Computed values

PET-OMat-S (machine-learned potential) run on LiSr3CaGaAs4 (Cm, monoclinic) finished: E_form = -1.00 eV per atom
LDA run on Hf5GaSn3 (P63/mcm, hexagonal), Ti replacing Hf (Ti(Hf)) (8-fold site), 1 out of 20 (remark: doubtful: it includes the strain energy of another functional's geometry) finished: substitutional energy = 0.05 eV
SevenNet-0 (machine-learned potential) run on MgZn3O4 (Pm-3m), neutral Mg-on-Zn antisite, 32-atom cell, from the pure elements finished: formation energy E_f = -2.77 eV
LDA run on HfZrO4 (P21/m, monoclinic), (010) surface, 5.4 Å thick film finished: electron affinity (EA) = 2.82 eV
r²SCAN run on Sn3GeTeS3Se4, nanosheet finished: electron affinity (EA) = 5.48 eV
PBEsol run on Cs2NaTaS4 (Fddd, orthorhombic) finished: electron band mass = 1.42 m_0
PBE run on rock-salt RbI (Fm-3m) finished: lattice constant a = 7.485 Å; vs lab value: a = 7.33 Å (rock salt, 298 K)
MACE-MPA-0 (machine-learned potential) run on GeSiO4 (C2221, orthorhombic), neutral Si-on-Ge antisite (Si(Ge)), 24-atom cell, μi = μi(pure element) finished: formation energy E_f = -3.60 eV